DFT results

Compound & Space group & observed & Functional & Remark & Net magnetic moment [μB per atom] \\
\hline
hercynite (FeAl$_{2}$O$_{4}$) & - & - & HSE06 & in its own antiferromagnetic order & 0.00 \\
cubic Laves phase GdAl$_{2}$ & - & saturation moment per atom = 2.33 μB (C15) & RPBE & - & 2.47 \\
Sc$_{2}$Al & P6$_{3}$/mmc, #194 & - & r²SCANh & - & 0.26 \\
LaCoGe$_{3}$ & I4mm, #107 & - & PBEsol & - & 0.00 \\
spinel HgCr$_{2}$S$_{4}$ & - & saturation moment per atom = 0.78 μB (spinel, in a saturating field, metamagnetic, spiral order in zero field) & PBE & - & 0.86 \\
Ce$_{7}$Ni$_{3}$ & P6$_{3}$mc, #186 & - & rVV10 & - & 0.19 \\
modified-fluorite RuO$_{2}$ & - & - & PBE & - & 0.00 \\
C15 ZrMo2 & Fd-3m & - & HSE06+D3 & - & 0.00 \\
olivine LiNiPO$_{4}$ & - & - & vdW-DF-cx & in its own antiferromagnetic order & 0.00 \\
1T-VSe2 & P-3m1 & - & r2SCAN & - & 0.36 \\
Zr$_{2}$Ga & I4/mcm, #140 & - & BEEF-vdW & - & 0.00 \\
orthorhombic GdAlO$_{3}$ & - & - & revPBE+D3 & in its own antiferromagnetic order & 0.00 \\